Computed values

Within vdW-DF3-opt1, the (101) facet of tetragonal ZnFe4Hf5 in P4/mmm (12.2 Å film) (remark: doubtful: it includes the strain energy of another functional's geometry) is found to have a surface energy per unit area of 2.77 J/m2. Within PBEsol, tetragonal ordered Al0.5In0.5N in P4/mmm is found to have a bulk modulus K of 212 GPa.